At the DFT (r2SCAN) level, K3LiIrO4 (space group C2/c) shows a largest site-resolved magnetic moment of 1.18 Bohr magnetons, a saturation magnetization of 0.00 T and a lowest energy among non-FM spin configurations, referenced to FM of -5 meV per magnetic atom.
At the r²SCAN+rVV10 level, Ag2BeSnSe4 (space group No. 82) shows an elastic shear modulus of 16 GPa and a Young modulus of 43 GPa.
According to DFT (r2SCAN), Y2Ni3Si5 (space group No. 72) has an electrical resistivity due to phonon scattering at room temperature along the least resistive direction of 19.24 μΩ·cm.
According to Boltzmann transport with scattering in proportion to the density of states (r²SCAN's bands fitted to HSE06's, with spin-orbit coupling), ordered SnTe0.25S0.75 (space group No. 6) (temperature: 600, bands: hse06, doping: 19) has a Seebeck coefficient α at 600 K for 10¹⁹ cm⁻³ electron doping with relaxation time τ ∝ 1/DOS of -318 uV/K and a Seebeck coefficient at 600 K and a hole concentration of 10¹⁹ cm⁻³ (scattering rate proportional to the DOS) of 313 uV/K.